At the r²SCAN ΔSCF level, Sr on Hf's site next to interstitial Cu in monoclinic HfO2 (space group P21/c) (charge -1, atom: O with 2 Hf at 2.00 to 2.11 Å, 1 Cu at 2.05 Å and 1 Sr at 2.35 Å, 2.1 Å from the defect) (remark: such values missed their lab check) shows a ΔE_B(O 1s) relative to the same site in the perfect lattice of -0.46 eV, an O 1s core-level shift with respect to the site-averaged pristine bulk value of -0.71 eV, an initial-state contribution to the O 1s core-level shift relative to the same site in the perfect crystal of -0.34 eV and a final-state contribution to the O 1s core-level shift relative to the same site in the perfect crystal of -0.12 eV.
At the optB88-vdW//rev-vdW-DF2 level, the decomposition of adsorbed SiH2I2 to adsorbed SiH2I and adsorbed I on silicon-terminated C54 TiSi2(111) with 10.3 preadsorbed chlorine atoms per square nanometer (1.36 nm² cell) (remark: the same calculation in rev-vdW-DF2 missed its lab check on clean surfaces' barriers; the layer has a lower arrangement that the search missed; the barrier may be too high, as the path starts above the reactants' lowest state; the surface itself rearranges; counts from the reactant's rearranged layer; the top may be too high, as its layer is in a higher form than the reactant's; may include a further rebuilding of the surface; no saddle was found on the path) shows an apparent activation energy along the proposed path, relative to the reactant in the gas phase of 1.71 eV.
At the PW6B95-D3(BJ)//ωB97X-D3(BJ) level, the gas-phase oxidative addition Ir(C2H4)Cp + N2H4 → Ir(C2H4)(NH2)2Cp (remark: the same calculation in ωB97M-V missed its lab check on transition metals' reaction enthalpies) shows a ΔH_r(T = 298 K) of -152.1 kJ/mol.
According to LDA on r²SCAN+rVV10 geometries, a shorted capacitor of polar (Pca21) Hf0.5Zr0.5O2 (001) between N-ended TiN(111) electrodes (8 cation planes thick, ordered alloy, rock-salt TiN strained to fit the film, abrupt single-domain model, polarization counted from cubic fluorite, with 1/2 O added and 1/2 H added for each outermost cation at its top interface, polarized away from the top interface) (remark: not checked against measurements; an electrode reconstructed; an electrode reconstructed in the reference capacitor) has a Δ(E_CBM − E_F) at the top interface relative to the stoichiometric termination of 0.52 eV.
According to G0W0@ωB97X-D3(BJ)//ωB97X-D3(BJ), gaseous Pt(CO)3 (name: tricarbonylplatinum) (remark: not checked against measurements) has an IE of occupied level 1, numbered from the top with degenerate levels merged of 9.3 eV, an IE of occupied level 2, numbered from the top with degenerate levels merged of 9.7 eV, an IE of occupied level 3, numbered from the top with degenerate levels merged of 10.5 eV, an IE of occupied level 4, numbered from the top with degenerate levels merged of 16.2 eV, an IE of occupied level 5, numbered from the top with degenerate levels merged of 16.5 eV and an IE of occupied level 6, numbered from the top with degenerate levels merged of 17.2 eV.
At the LAK on r²SCAN geometries level, an O atom (of a hydroxyl; neighbours Ga at 1.86 Å (which has 4 O), Ga at 2.00 Å (5 O); H at 0.979 Å; 0.98 Å from the defect) at interstitial H (charge -1; as a hydroxyl; nearest metals Ga at 2.4 Å, Ga at 2.6 Å, Ga at 2.9 Å, Zn at 3.0 Å and Ga at 3.1 Å) in amorphous Ga-Zn oxide (Ga:Zn = 2:1) (remark: such values missed their lab check; a learned potential made the glass; metals trap two of the electrons) shows an oxygen-17 quadrupolar coupling C_Q of 7.40 MHz and an asymmetry parameter of the nuclear quadrupole interaction of 0.73.
At the DD-PBE0 on HSE06 geometries level, a vanadium-on-gallium substitution in IGZO (space group P2/m, #10) (Ga and Zn ordered in rows, charge 0, spin 1, about Cs symmetry, nucleus: V with 5 O at 1.89 to 2.14 Å, part of the defect and with the most spin) (remark: not checked against measurements) shows a quadrupole coupling constant e²qQ/h for ⁵¹V of 7.82 MHz.
At the RPBE level, Mo diffusing along the Rh(111)/TiN(111) CSL interface (N termination) (matched at 16:13 surface cells, rotated by 13.9°, TiN strained by -0.4% and -0.4%) (remark: the same calculation in r2SCAN missed its lab check; an idealized interface) shows a relative energy of substitutional Mo, referenced to the most stable Mo state there of 0.00 eV and a ΔE(Mo_Rh–V_Rh) vs. the lowest-energy Mo configuration there of 0.32 eV.